| Formula | Symmetry | Case | Functional | Remark | Result |
|---|---|---|---|---|---|
| CH2CHCHCH adsorbed on Ru(10-11) | - | - | RPBE//rev-vdW-DF2 | the same calculation in rev-vdW-DF2 missed its lab check | formation energy w.r.t. CH4(g) + H2(g) 4.05 eV |
| CCHCHCCCHC_ads on iridium (211) | - | - | optB88-vdW//rev-vdW-DF2 | the same calculation in rev-vdW-DF2 missed its lab check | formation energy w.r.t. CH4(g) + H2(g) 7.65 eV |
| interstitial O near the interface of amorphous Al2O3 on amorphous InGaZn4O7 | - | 0.6 Å into the amorphous InGaZn4O7 from interface 2, bonded to 1 In + 1 O + 1 Zn at charge 0, bonded to 1 Al + 2 In + 1 Zn at charge -2, Fermi level at the VBM of amorphous InGaZn4O7, against O2 molecules | HISS | one site in one model; not checked against measurements | defect formation energy in charge state 0 0.59 eV |
| CH3NCH* on the Si-terminated RhSi(011) surface (MnP structure type, axes b < a < c) | - | - | r²SCAN+rVV10//rev-vdW-DF2 | the same calculation in rev-vdW-DF2 missed its lab check | E_f [CH4(g)/NH3(g)/H2(g) reference] 2.14 eV |
| SiH3SiH2 adsorbed on Mo(110) precovered with 4.5 N(CH3)2 per nm² | - | 1.12 nm² cell | rev-vdW-DF2 | this method missed its lab check on clean surfaces; the layer rearranges into a higher form than its reference, and a lower one may exist; an adsorbed state may be short-lived | formation energy w.r.t. SiH4(g) + H2(g) -1.32 eV; coverage-induced change in adsorption energy from the clean surface (positive if weaker) 0.93 eV |
| single F-for-O substitution in amorphous-phase InGaZnO4 | - | at an O site originally bonded to Ga at 1.93 Å, Zn at 1.95 Å, Ga at 1.97 Å, Fermi level at the conduction band minimum, against ½F2 and ½O2 | hybrid DFT (HSE06) | a learned potential made the glass; not checked against measurements; one site in one model; includes a lasting rearrangement of the glass | formation energy in charge state -1 0.32 eV |
| BO adsorbed on Rh(211) | - | - | rev-vdW-DF2 | this method missed its lab check | E_f [BH3(g)/H2O(g)/H2(g) reference] -2.91 eV |
| atomic N adsorbed on N/Ti-terminated TiN(100) | - | - | rev-vdW-DF2 | this method missed its lab check | formation energy w.r.t. NH3(g) + H2(g) 1.85 eV |
| V_O defect in the interface region of Al2O3 on GaN(0001) | - | 4.8 Å into amorphous Al2O3 from interface 1 (Ga face, (0001), of GaN), site bonded to 3 Al, EF at the GaN VBM, relative to O2 molecules | hybrid DFT (HSE06) | one site in one model; a lower structure may be missing; not checked against measurements | defect formation energy in charge state +2 2.00 eV |
| N on O's site in amorphous In-Ga oxide (In:Ga = 1:2) | - | mean over sites, Fermi level at the conduction band minimum, against ½N2 and ½O2 | DFT (r2SCAN) | a learned potential made the glass; not checked against measurements, and a related check on crystals missed | formation energy in charge state +1 5.53 eV; formation energy in charge state -1 3.81 eV |
| interstitial H in amorphous In-Ga-Zn oxide (In:Ga:Zn = 1:3:6) | - | mean over 7 sites with 1 Ga + 1 Zn around the hydroxyl's O, Fermi level at the conduction band minimum, against ½H2 | hybrid DFT (HSE06) | a learned potential made the glass; not checked against measurements | formation energy in charge state +1 -0.44 eV |
| atomic P adsorbed on Al-terminated θ-CuAl2(001) | - | - | rev-vdW-DF2 | this method missed its lab check | formation energy w.r.t. PH3(g) + H2(g) -1.46 eV |
| Ti(C2H5)Br3 adsorbed on Al-terminated Al3Ti(110) | - | - | rev-vdW-DF2 | this method missed its lab check | E_f (vs. Ti(s), HBr(g), CH4(g), H2(g)) -4.52 eV |
| nitrogen substituting for oxygen in amorphous indium zinc oxide with In:Zn = 2:1 | - | on O site, pre-defect bond distances 1.98 Å to Zn and 2.12/2.12/2.59 Å to In, EC − EF = 0, w.r.t. ½N2 and ½O2 | HISS | a learned potential made the glass; not checked against measurements, and a related check on crystals missed; a single hole may be bound too weakly; one site in one model | formation energy in charge state 0 4.96 eV |
| SiHI adsorbate on a Mo/Si-terminated (110) slab of tetragonal MoSi2 | - | - | RPBE//rev-vdW-DF2 | the same calculation in rev-vdW-DF2 missed its lab check; some starts fell apart, so it may be short-lived | E_f [SiH4(g)/HI(g)/H2(g) reference] -1.16 eV |
| SiI2OC(CH3)(CHC(CH3)(O)) adsorbed on Sc/Si-terminated ScSi(010) (axes c < a < b) | - | - | optB88-vdW//rev-vdW-DF2 | the same calculation in rev-vdW-DF2 missed its lab check | formation energy referenced to gas-phase CH4, H2O, SiH4, HI and H2 -1.49 eV |
| one N atom replacing one O atom in amorphous In-Ga-Zn oxide (In:Ga:Zn atomic ratio 5:1:3) | - | O site, pre-defect bonds 1.90/2.10 Å to Zn and 2.11/2.15 Å to In, EF = EC, vs. ½N2 and ½O2 | hybrid DFT (HSE06) | a learned potential made the glass; not checked against measurements, and a related check on crystals missed; a single hole may be bound too weakly; one site in one model | formation energy in charge state 0 4.74 eV |
| AlI2 adsorbed on the Al/Co termination of CoAl(110) | - | - | r²SCAN+rVV10//rev-vdW-DF2 | the same calculation in rev-vdW-DF2 missed its lab check; a bond is so stretched that an adsorbate may be little more than its pieces; some starts fell apart, so it may be short-lived; the slab's lower magnetic state isn't used | formation energy relative to Al(s), HI(g) and H2(g) -4.96 eV |
| +2 charge state of the peroxide created when holes self-trap in amorphous 3:1:2 In-Ga-Zn oxide | - | on atoms within a few Å of an O site at the VBM, initially bonded to Zn (1.96 Å), In (2.05 Å) and In (2.07 Å), EF at the CBM, relative to the pristine film | HISS | a learned potential made the glass; not checked against measurements, and a related check on crystals missed; one site in one model | formation energy in charge state +2 3.71 eV |
| amorphous indium gallium oxide (In:Ga = 2:1 in atomic ratio) with interstitial chlorine | - | at a site where it rests at charge -1 as a chloride ion, with Cl bonded to Ga at 2.51 Å, Fermi level at the conduction band minimum, against ½Cl2 | DFT (r2SCAN) | a learned potential made the glass; not checked against measurements; one site in one model | formation energy in charge state -1 -0.25 eV |
| an interstitial O2 molecule in amorphous In-Ga-Zn oxide (In:Ga:Zn = 5:1:6) | - | at a site beside a void where it rests at charge 0 as a triplet O2 molecule, with O bonded to no metal, and O bonded to no metal, Fermi level at the conduction band minimum, against O2 gas | DD-PBE0 | a learned potential made the glass; not checked against measurements, and a related check on crystals missed; without dispersion; one site in one model | formation energy in charge state 0 1.34 eV; formation energy in charge state -1 0.23 eV |
| fluorine substituting for oxygen in amorphous indium zinc oxide with In:Zn = 1:1 | - | relative to half a molecule each of F2 and O2, electron chemical potential at the CBM, O site with original nearest neighbours Zn at 1.86, 1.88 Å and In at 2.07 Å | DFT (r2SCAN) | a learned potential made the glass; not checked against measurements; one site in one model | formation energy in charge state +1 -1.09 eV |
| interstitial H near SiO2 on Si-strained Si0.75Ge0.25(110) | - | 5.2 Å into the amorphous SiO2 from interface 2, bonded to 1 O at charge +1, bonded to 1 Si at charge -1, Fermi level at the VBM of Si0.75Ge0.25, against H2 molecules | HISS | one site in one model; its depth differs with its charge; not checked against measurements | defect formation energy in charge state +1 0.54 eV; defect formation energy in charge state -1 3.04 eV |
| RuAl | Pm-3m | neutral Al vacancy | DFT (r2SCAN) | not checked against measurements; the vacancy wasn't relaxed in its final electronic state; the vacancy reconstructs | formation energy with μ_Al = E_bulk(Al) 3.77 eV |